Computed values

| Compound | Case | Method | Remark | Result |
|---|---|---|---|---|
| clean (111) surface of copper | bis(ethylcyclopentadienyl)ruthenium adsorbed on a full inhibitor layer of octylphosphonic acid (bound by OctPO3H2 → PC8H18O3* + ½ H2; 5.4 per nm²), 1.48 nm² periodic slab, gas held at 10 Pa | transition-state theory on rev-vdW-DF2//r²SCAN+rVV10 | not checked against measurements; with estimated vibrations | log10 of the fractional coverage of physisorbed or chemisorbed intact molecules in equilibrium with the gas at 250 °C, not counting reactions -11.2 |
| a-SiO2 slab with 4.1 surface OH per nm² | hydridodimethylaluminium adsorbed on a full inhibitor layer of (dimethylamino)trimethylsilane (bound by SiMe3(NMe2) + H* → SiC3H9* + C2H7N; 2.8 per nm²), less one molecule per cell,, 1.45 nm² periodic slab, gas held at 10 Pa | transition-state theory on rev-vdW-DF2//r²SCAN+rVV10 | not checked against measurements; one patch of a glass that a learned potential made; the slab has a lower form; with estimated vibrations | log10 of the fractional coverage of physisorbed or chemisorbed intact molecules in equilibrium with the gas at 250 °C, not counting reactions -7.0 |
| bare TiN(100) slab | (cyclopentadienyl)indium adsorbed on a full inhibitor layer of aniline (bound by aniline → C6H6N* + ½ H2; 4.5 per nm²), 1.78 nm² periodic slab, gas held at 10 Pa | transition-state theory on rev-vdW-DF2//r²SCAN+rVV10 | not checked against measurements; its electronic state is in doubt; with estimated vibrations | log10 of the fractional coverage of physisorbed or chemisorbed intact molecules in equilibrium with the gas at 250 °C, not counting reactions -10.5 |
| (110)-oriented W with a (2×1) superstructure of O in threefold hollows (one O per two surface W atoms) | MoO2Cl2 adsorbed on a full inhibitor layer of aniline (bound by aniline → C6H6N* + ½ H2; 3.5 per nm²), 1.70 nm² periodic slab, gas held at 10 Pa | transition-state theory on rev-vdW-DF2//r²SCAN+rVV10 | not checked against measurements; with estimated vibrations | log10 of the fractional coverage of physisorbed or chemisorbed intact molecules in equilibrium with the gas at 400 °C, not counting reactions -10.9 |
| a-HfO2 slab with 6.7 surface OH per nm² | tris(cyclopentadienyl)lanthanum adsorbed on a full inhibitor layer of aniline (bound by aniline + OH* → C6H6N* + H2O; 4.2 per nm²), 1.19 nm² periodic slab, gas held at 10 Pa | transition-state theory on optB88-vdW//r²SCAN+rVV10 | not checked against measurements; one patch of a glass that a learned potential made; with estimated vibrations | log10 of the fractional coverage of physisorbed or chemisorbed intact molecules in equilibrium with the gas at 250 °C, not counting reactions -3.7 |
| H/Ru(0001) (θ = 1 ML, fcc hollows) | tetrakis(dimethylamido)hafnium adsorbed, 1.01 nm² periodic slab, gas held at 10 Pa | transition-state theory on rev-vdW-DF2//r²SCAN+rVV10 | not checked against measurements; another reaction may be faster | log10 of the fractional coverage of physisorbed or chemisorbed intact molecules in equilibrium with the gas at 250 °C, not counting reactions -8.2 |